compound  symmetry  case  method  remark  result  experiment
La2GeI2  P-3m1  two-dimensional (2D) nanosheet, number of layers: 1  HLE17  -  ionization energy 6.18 eV  -
AgNCO  R-3  -  HSE06  -  a-axis lattice constant 16.11 Å; cell length c 5.759 Å  a = 15.427, c = 5.726 Å (trigonal, single crystal, X-ray diffraction)
TiIrO4 (titanium iridium oxide)  -  thin film exposing the (110) face, approximately 9 Å in thickness, {100}-oriented with respect to the parent tetragonal axes  PBEsol  -  DOS within ~0.2 eV of E_F 0.556 states/eV per atom  -
RbNaCdO2 (rubidium sodium cadmium oxide)  C2/c  -  SevenNet-0 (machine-learned potential)  -  E_f -1.19 eV atom⁻¹  -
LiNbO3-type ReLiO3 (11-20)  -  film 10.1 angstroms in thickness  HSE06  doubtful: it includes the strain energy of another functional's geometry  surface energy 0.96 J m⁻²  -
intermetallic BaAu2ZnIn  I-4m2  -  PET-OMat-S (machine-learned potential)  -  V/N 25.5 Å^3/atom  -
intermetallic Mg2Ga2Al3 (100)  C2/m  film 9.5 angstroms in thickness  mBEEF  doubtful: it includes the strain energy of another functional's geometry  surface energy 0.71 J m⁻²  -
intermetallic ZrFeNi2Pd2  Imm2  -  PET-OMat-S (machine-learned potential)  doubtful: the cell and its end members may not have kept one structure  alloy formation enthalpy from the F-43m parent compounds ZrFeNi4 and ZrFePd4 3.443 meV/atom  -
RuCoCu2Al5  Imm2  (010) surface, 12.3 Å film  MS-PBEl  -  DOS within ~0.2 eV of E_F 0.468 states/eV per atom; near-E_F spin polarization -4.95 %; maximum local spin moment 1.493 Bohr magnetons  -
InAgTeSe  Pc  -  HSE06  -  computed E_g 1.09 eV  -
Na2Li2CaBi2  R-3m  (11-20) surface, 12.3 Å film  HSE06  -  computed E_g 0.95 eV  -
UPS  P4/nmm  (100) surface, 3.7 Å film  LDA+SOC  -  magnetic moment per atom 0.74 μB/atom  -
titanium tritelluride  P-1  -  rVV10  -  DOS within ~0.4 eV of E_F 0.419 states/eV per atom  -
intermetallic Pd5Cu4 (101)  I4/mmm  film 13.4 angstroms in thickness  WC  -  DOS within ~0.2 eV of E_F 0.905 states/eV per atom  -
dittmarite-type KH2CoPO5  -  arsenic replacing phosphorus (As_P), site fraction 1/4  rMS-RPBEl  -  computed widest gap in the density of states around E_F 1.598 eV; computed HOMO-LUMO gap 1.598 eV  -
Ti3WCo2  P4/mmm  neutral Co vacancy, 24-atom cell, from the pure elements  r2SCAN  -  formation enthalpy 1.67 eV  -